DFT results

trigonal Ge3Si in P-3m1, trigonal, +2% (11-20) biaxial strain by PET-OMAD-S (machine-learned potential) → volume 22.6 Å³ per atom
rhombohedral CdZnAsI in R3m, rhombohedral by PBEsol (remark: without LO-TO splitting) → highest zone-center phonon frequency 255 cm⁻¹
orthorhombic SrPbCuO3 in Imm2, orthorhombic, P = 2.5 GPa by PBEsol → lattice constant a 3.473 Å, lattice constant b 3.910 Å, lattice constant c 12.57 Å, density 7.906 g/cm³, mean distance to the nearest neighbour 2.118 Å, shortest distance from Sr to its first shell of neighbours 2.485 Å
monoclinic LuScTa2O8 in P2, monoclinic by r²SCAN → volume 12.0 Å³ per atom